First-principles data

## rhombohedral strontium thorate (R3c, No. 161)
r2SCAN, for one domain at 0 K results
absolute c-axis piezoelectric strain coefficient d_33: 6.8 pC/N